{"compound": "ceria (cerium dioxide)", "space_group": "Fm-3m", "system": "Ir_Ce center", "method": "HSE06", "remark": "this charge state isn't settled", "Ir–O nearest-neighbour bond length for charge -1 [Å]": 1.88, "Ir displacement from the ideal lattice site, charge state -1 [Å]": 1.19, "Ir–O nearest-neighbour bond length for charge -2 [Å]": 1.96, "Ir displacement from the ideal lattice site, charge state -2 [Å]": 1.28, "Ir–O nearest-neighbour bond length for charge -3 [Å]": 2.01, "Ir displacement from the ideal lattice site, charge state -3 [Å]": 1.40}